## orthorhombic Sc3Se2S (#71)
r2SCAN+rVV10 results
density: 4.66 g/cm³
energy above competing phases: 48 meV/atom
cohesive energy: 5.46 eV/atom
states at Fermi level: 0.50 per eV per atom

## Sr26MnO27 (Fm-3m)
r2SCAN0 results
density: 5.09 g/cm³
energy above competing phases: 18 meV/atom

## monoclinic Y8Sc23RuO48 (yttrium scandium ruthenium oxide) (#3)
r2SCAN meta-GGA results
density: 4.31 g/cm³
energy above competing phases: 51 meV/atom
cohesive energy: 7.08 eV/atom

## tetragonal intermetallic SmNbRu2 (#123)
r2SCAN meta-GGA results
density: 10.20 g/cm³
energy above competing phases: 7 meV/atom
states at Fermi level: 0.56 per eV per atom

## orthorhombic Th2Zr3Ge4 (thorium zirconium germanide) (#62)
r2SCAN meta-GGA results
density: 8.62 g/cm³
energy above competing phases: -36 meV/atom
cohesive energy: 5.88 eV/atom
states at Fermi level: 0.58 per eV per atom

## orthorhombic CaMgSi (calcium magnesium silicide) (#62)
r2SCAN+rVV10 results
density: 2.26 g/cm³
energy above competing phases: -80 meV/atom
cohesive energy: 3.46 eV/atom

## tetragonal intermetallic MnFe3Al4 (#123), spin-unpolarized
r2SCAN meta-GGA results
density: 5.90 g/cm³
cohesive energy: 3.96 eV/atom
states at Fermi level: 1.428 per eV per atom

## triclinic La3Mo4O16F (#2)
r2SCAN meta-GGA results
density: 4.80 g/cm³
energy above competing phases: 8 meV/atom
cohesive energy: 6.19 eV/atom

## rock-salt TaC (Fm-3m)
r2SCAN meta-GGA results
density: 14.43 g/cm³
energy above competing phases: -30 meV/atom
cohesive energy: 8.44 eV/atom
states at Fermi level: 0.30 per eV per atom
measured: density 14.5 g/cm³ (cubic, 293 K), cohesive energy 8.51 eV per atom (cubic, atomization energy from thermochemical data at 298 K)

## HfTi5C4 (C2/m)
DFT (PBEsol) results
density: 6.25 g/cm³
energy above competing phases: 94 meV/atom
states at Fermi level: 0.52 per eV per atom

## monoclinic Ta11GaSi24 (tantalum gallium silicide) (#5)
r2SCAN meta-GGA results
density: 8.73 g/cm³
cohesive energy: 5.96 eV/atom
states at Fermi level: 0.288 per eV per atom

## Rb2CuF5 (P4/mmm)
r2SCAN meta-GGA results
density: 3.74 g/cm³
energy above competing phases: -70 meV/atom
cohesive energy: 3.64 eV/atom

## orthorhombic ZnGeAsP (#24)
r2SCAN meta-GGA results
density: 4.78 g/cm³
energy above competing phases: 7 meV/atom
cohesive energy: 3.15 eV/atom

## LaPd3O4 (Pm-3n)
r2SCAN meta-GGA results
density: 8.38 g/cm³
energy above competing phases: 31 meV/atom
cohesive energy: 4.98 eV/atom
states at Fermi level: 0.39 per eV per atom

## monoclinic AsTeSe4 (#12)
optB86b-vdW results
density: 5.76 g/cm³
energy above competing phases: 54 meV/atom
states at Fermi level: 0.45 per eV per atom

## InSe (I4/mmm)
r2SCAN+rVV10 results
density: 6.54 g/cm³
energy above competing phases: 39 meV/atom
cohesive energy: 3.29 eV/atom
states at Fermi level: 0.05 per eV per atom
measured: InSe (phase not stated): density 5560 kg/m³

## hexagonal intermetallic Mg2PtSn (#194)
r2SCAN meta-GGA results
density: 7.72 g/cm³
energy above competing phases: 20 meV/atom
cohesive energy: 3.69 eV/atom
states at Fermi level: 0.18 per eV per atom

## orthorhombic Pd6Si (palladium silicide) (#63)
r2SCAN meta-GGA results
density: 10.71 g/cm³
energy above competing phases: 44 meV/atom
cohesive energy: 4.49 eV/atom
states at Fermi level: 0.45 per eV per atom

## Sc8OsV7O32 (I-4)
r2SCAN meta-GGA results
density: 4.69 g/cm³
cohesive energy: 6.38 eV/atom

## Zr3RuSi3 (Pnma)
r2SCAN meta-GGA results
density: 6.40 g/cm³
energy above competing phases: 14 meV/atom
cohesive energy: 6.31 eV/atom
states at Fermi level: 0.51 per eV per atom

## tetragonal intermetallic W2CuAl5 (#115)
r2SCAN meta-GGA results
density: 8.19 g/cm³
energy above competing phases: 3 meV/atom
cohesive energy: 4.93 eV/atom
states at Fermi level: 0.08 per eV per atom

## trigonal HfTa3C2 (hafnium tantalum carbide) (#156)
r2SCAN meta-GGA results
density: 14.40 g/cm³
energy above competing phases: 40 meV/atom
cohesive energy: 8.26 eV/atom
states at Fermi level: 0.47 per eV per atom

## orthorhombic GeSe
r2SCAN+D4 results
density: 5.25 g/cm³
energy above competing phases: 18 meV/atom
measured: density 5.52 g/cm³ (orthorhombic)

## rock-salt MgSe (#225)
r2SCAN meta-GGA results
density: 4.20 g/cm³
energy above competing phases: 14 meV/atom
cohesive energy: 3.58 eV/atom
measured: density 4.21 g/cm³ (rock salt); MgSe (phase not stated): cohesive energy 662 kJ/mol, or 3.43 eV per atom (heats of formation)

## orthorhombic Ca2PtO4 (calcium platinum oxide) (#55)
r2SCAN meta-GGA results
density: 6.42 g/cm³
energy above competing phases: -7 meV/atom
cohesive energy: 5.24 eV/atom

## D022 HfAl3 (#139)
r2SCAN+rVV10 results
density: 6.36 g/cm³
energy above competing phases: 14 meV/atom
cohesive energy: 4.90 eV/atom
states at Fermi level: 0.29 per eV per atom

## monoclinic AuSi15B8P8 (#5)
r2SCAN meta-GGA results
density: 3.22 g/cm³
energy above competing phases: 111 meV/atom
cohesive energy: 4.82 eV/atom
states at Fermi level: 0.10 per eV per atom

## cubic Mg8Pt4B (magnesium platinum boride) (#227)
r2SCAN meta-GGA results
density: 7.14 g/cm³
energy above competing phases: -10 meV/atom
cohesive energy: 3.98 eV/atom
states at Fermi level: 0.20 per eV per atom

## orthorhombic NbRhSi (niobium rhodium silicide) (#62)
r2SCAN meta-GGA results
density: 8.47 g/cm³
energy above competing phases: -150 meV/atom
cohesive energy: 6.45 eV/atom
states at Fermi level: 0.19 per eV per atom

## cubic Mn5PdS8 (manganese palladium sulfide) (#216)
r2SCAN meta-GGA results
density: 4.15 g/cm³
energy above competing phases: 36 meV/atom
cohesive energy: 3.98 eV/atom
states at Fermi level: 0.35 per eV per atom

## tetragonal Zr3Sb (zirconium antimonide) (#82)
r2SCAN meta-GGA results
density: 7.08 g/cm³
energy above competing phases: -18 meV/atom
cohesive energy: 5.48 eV/atom
states at Fermi level: 0.60 per eV per atom

## cubic intermetallic Zr2TcTl (#225)
r2SCAN meta-GGA results
density: 10.02 g/cm³
energy above competing phases: 199 meV/atom
cohesive energy: 5.05 eV/atom
states at Fermi level: 0.54 per eV per atom